* Wulff-shaped particle of α-PbO2-type (Pbcn) TiO2, Δμ(H2O) = -1.5 eV vs. the isolated molecule at 0 K, from bulk and surface energy terms alone: r2SCAN on r2SCAN+rVV10 geometries (remark: the same calculation in r2SCAN+rVV10 missed its lab check; probably wrong, as the bulk phases come out in the wrong order) equivalent sphere diameter above which it is more stable than the rutile (P42/mnm) phase (at that phase's density) 32 nm